DFT results

formula & case & functional & remark & result \\
\hline
atomic H adsorbate on Si-terminated PtSi(011), indexed with b < a < c, with a preadsorbed F density of 5.1 per nm² & A = 1.58 nm² & rev-vdW-DF2 & this method missed its lab check on clean surfaces & formation energy relative to H2(g) 0.08 eV; change in E_ads with respect to the pristine surface (positive = less strongly bound) 0.72 eV \\
SiI2OC(CH3)(CHC(CH3)(O)) adsorbed on Ni/Si-terminated NiSi(010) (axes b < a < c) & - & rev-vdW-DF2 & this method missed its lab check & formation energy against CH4(g), H2O(g), SiH4(g), HI(g) and H2(g) 0.12 eV \\
Zn on Hf's site near the interface of amorphous HfO2 on amorphous InGa3Zn2O8 & 1.3 Å into the amorphous HfO2 from interface 2, at a site bonded to 6 O, Fermi level at the VBM of amorphous InGa3Zn2O8, against hcp Zn and hcp Hf & HSE06 & one site in one model; a hybrid's energy for a metal is a doubtful reference; not checked against measurements & E_form(q = 0) 9.82 eV; E_form(q = -1) 11.03 eV \\
C interstitial near the Al2O3/4H-SiC(0001) interface & 1.1 Å into the amorphous Al2O3 from interface 1, the Si face, (0001), of 4H-SiC against Al2O3, bonded to 1 Al + 2 O at charge +2, bonded to 3 Al + 1 O at charge -2, Fermi level at the VBM of 4H-SiC, against graphite & HISS & one site in one model; includes a wider rearrangement of the stack; not checked against measurements & E_form(q = +1) 2.49 eV; E_form(q = 0) 4.23 eV \\
cyclic surface species cyclo[CH2CH2CH2CH2CH2CH] on the mixed silicon/titanium-terminated Ti5Si3(0001) face & - & rev-vdW-DF2 & this method missed its lab check; the program warned about an electronic state & formation energy w.r.t. CH4(g) + H2(g) 2.72 eV \\
an O vacancy in amorphous In-Y oxide (In:Y = 5:1) & mean over sites, Fermi level at the conduction band minimum, against ½O2 & DD-PBE0 & a learned potential made the glass; not checked against measurements & E_form, charge state +2 3.47 eV \\
H interstitial defect in the vicinity of the orthorhombic HfO2(100)/a-SiO2 interface & 6.1 Å into the orthorhombic HfO2 from interface 2, bonded to 1 O at charge +1, bonded to 2 Hf at charge -1, Fermi level at the VBM of orthorhombic HfO2, against H2 molecules & HSE06 & one site in one model; the H stays a proton, with its electrons on the stack's own atoms; not checked against measurements & E_form(q = 0) 2.79 eV \\
CHCCHC on the (100) surface of iridium & - & rev-vdW-DF2 & this method missed its lab check & formation energy w.r.t. CH4(g) + H2(g) 3.52 eV \\
Al on Hf's site near the interface of amorphous HfO2 on amorphous Al2O3 & 1.1 Å into the amorphous HfO2 from interface 2, at a site bonded to 6 O, Fermi level at the VBM of amorphous HfO2, against fcc Al and hcp Hf & HISS & one site in one model; includes a wider rearrangement of the stack; not converged with the cell's size; a hybrid's energy for a metal is a doubtful reference; not checked against measurements & E_form(q = +1) 2.30 eV \\
OH adsorbed on the Rh(111) surface with 1.9 preadsorbed Cp ligands per nm² & A = 1.57 nm² & rev-vdW-DF2 & this method missed its lab check on clean surfaces & formation energy w.r.t. H2O(g) + H2(g) -0.01 eV \\
In vacancy in the interface region of Al2O3 on In-terminated InP(001) & 1.2 Å into the InP from interface 1, the upper cation-terminated (001) face of InP against Al2O3, at a site bonded to 2 O + 2 P, Fermi level at the VBM of InP, against tetragonal In & r²SCAN & one site in one model; not checked against measurements & E_form(q = -1) 3.20 eV; E_form(q = -2) 4.55 eV; E_form(q = -3) 5.92 eV \\
interstitial H in the near-interface region of the Al2O3/In0.5Ga0.5As(110) system & 6.0 Å into the amorphous Al2O3 from interface 2, the lower (110) face of In0.5Ga0.5As against Al2O3, bonded to 1 O at charge +1, bonded to 2 Al at charge -1, Fermi level at the VBM of In0.5Ga0.5As, against H2 molecules & HISS & one site in one model; not checked against measurements & E_form(q = +1) 0.00 eV \\